Simulation summary

MgGeO2 (space group P4mm), at 1.5 GPa
functional: HSE06@PBE
calculated VBM–CBM gap: 2.22 eV